La4Se3S5 (space group P1)
functional: vdW-DF-cx
remark: doubtful: the gap is so narrow that the bands may be inverted
hole mass (harmonic mean over directions): 0.348 m_e